First-principles data

orthorhombic Mo2C (dimolybdenum carbide) in Pbcn, no. 60, platinum diffusion by exchange with a vacancy, on Mo's site, paired with a vacancy of Mo, axes a < c < b by r2SCAN (remark: not checked against measurements) → vacancy–solute binding energy, positive for attraction 0.50 eV
amorphous In-Ga-Zn-O (In:Ga:Zn = 1:3:2), O atom (bonded to 1 In, 1 Ga and 1 Zn; 3.98 Å from the defect) at interstitial H (charge -1; as H on metal; nearest metals Zn at 1.6 Å, Ga at 1.9 Å, Ga at 2.7 Å, Zn at 2.7 Å and Zn at 3.6 Å) by r2SCAN (remark: not checked against measurements; a learned potential made the glass; usually not the lowest form at this charge; without the cell's charged background, about 0.2 eV higher per unit of positive charge; with the core hole its sign may differ) → initial-state O 1s binding energy relative to the average for oxygen in the defect-free film -0.27 eV, initial-state O 1s core-level binding energy shift relative to the same atom in the defect-free structure -0.12 eV
aqueous cleavage of the Si-O bond of Si(OH)3-OAl(OH)3⁻ (a cluster model of a silicate of Al) by water (helped by H3PO4), 3 further explicit waters, etchant at 1 mol/L, associative path by ωB97M-V/SMD//B3LYP-D4 (remark: this method missed its lab check; includes the metal's uptake of water; the metal may hold too few waters; forms with a further bridge, which can be much lower, were left out) → relative electronic energy of the product complex (separated reactants set to zero) -89.1 kJ/mol
monoclinic zirconium dioxide in P21/c, no. 14, niobium-germanium pair (Nb_Zr–Ge_Zr), charge 0, spin 1/2, about C1 symmetry, nucleus: O with 1 Ge at 1.84 Å and 2 Zr at 2.07 to 2.17 Å, 1.84 Å from the atom with the most spin by HSE06 (remark: this charge is never the stable one) → l = 1 component of the spin population in the atom's PAW sphere 0.066 electrons
MoF2* → MoF* + F* on the Mo/Si-terminated (110) surface of tetragonal MoSi2 by rev-vdW-DF2 (remark: this method puts whole depositions too far uphill) → surface reaction energy ΔE, each adsorbate in its own cell 0.30 eV
pristine (111) facet of Ir, ordered monolayer of the phosphonic acid C11H26NO3P (R-PO(OH)2 → RPO3H* + ½ H2, R = 11-aminoundecyl) by BEEF-vdW on rev-vdW-DF2 geometries (remark: this kind of calculation missed its lab check) → optimal packing density among 3.93, 4.49 and 5.24 (lowest energy per molecule) 3.93 molecules/nm²
pristine copper (111) substrate, N atom (bonded to C and W) of intact adsorbed W(NtBu)2(NMe2)2, coverage 0.67 per nm² by PBEsol ΔSCF on r2SCAN+rVV10 geometries (remark: not checked against measurements; a charge-transfer final state, so the main line may lie higher) → core-level N 1s binding-energy shift (relative to N bonded to C and W in gaseous W(NtBu)2(NMe2)2, after adding the adsorbate-free surface's work function) 0.15 eV
θ-copper dialuminide, yttrium replacing copper (Y_Cu) by RPBE (remark: not checked against measurements) → trace of the relaxation volume tensor 28.9 Å^3, biaxial strain coefficient of the formation energy, (001) plane, tensile strain positive -122 meV/%, strain derivative of the defect formation energy for uniaxial stress along [100] (tensile strain positive), minimum over defect orientations -52 meV/%, rate of change of the formation energy with uniaxial-stress tensile strain along [100], highest value over orientations -26 meV/%